HSE06 predicts that CdZnTe2 (space group R3m) has a calculated Eg (direct) of 1.454 eV.
PBE0@PBE predicts that Cd2SSe (space group P-4m2) has a calculated Eg (direct) of 2.377 eV.